Calculated properties

1. Ru2TiHf in P4/mmm, No. 123: r2SCAN formation energy from the elements -0.82 eV per atom
2. Rh7Fe9 in Pm-3m, No. 221: r2SCAN formation energy from the elements -0.23 eV per atom
3. Li3Ti4O9 in Pm, no spin: r2SCAN formation energy from the elements -3.00 eV per atom
4. CuY2O4 in Cmce, No. 64: r2SCAN formation energy from the elements -2.97 eV per atom
5. GaMnAsTe in P-4m2, No. 115: r2SCAN formation energy from the elements -0.27 eV per atom
6. Ga4PtLa in Cmcm, No. 63, without spin polarization: r2SCAN formation energy from the elements -0.74 eV per atom
7. LiCr2F6 in C2: r2SCAN formation energy from the elements -3.00 eV per atom
8. chromium oxyhydroxide in R3m, No. 160: r²SCAN+rVV10 formation energy from the elements -1.96 eV per atom [experiment: Cr2O3(H2O) (phase not stated): formation enthalpy = -358 kcal/mol (298 K)]
9. IrMnSrO6 in P-31c, No. 163: r2SCAN formation energy from the elements -1.80 eV per atom
10. BePt2Na in P63/mmc, No. 194: r²SCAN+rVV10 formation energy from the elements -0.14 eV per atom
11. Be4BO4N in R3m, No. 160: PBE formation energy from the elements -2.37 eV per atom
12. Cd3Pd2Y12 in I4/mmm, No. 139: r2SCAN formation energy from the elements -0.34 eV per atom
13. Al2PtTi in Cmcm, No. 63: r2SCAN formation energy from the elements -0.82 eV per atom
14. Mn4MgSe5 in P63/mmc, No. 194: r²SCAN+rVV10 formation energy from the elements -1.03 eV per atom
15. Cr4GaCuO8 in F-43m, No. 216: r²SCAN+U formation energy from the elements -2.14 eV per atom
16. MnNi2BaO6 in P312, No. 149: r2SCAN formation energy from the elements -1.83 eV per atom